{"compound": "Zn2Cu4Si2TeSe7", "space_group": "P1", "method": "DFT (r2SCAN)", "calculated bandgap energy [eV]": 0.7}
{"compound": "ordered InTe0.25S0.75", "space_group": "Fmm2", "method": "DFT (r2SCAN)", "remark": "doubtful: the gap is so narrow that the bands may be inverted", "electron effective mass m* [m_e]": 0.39}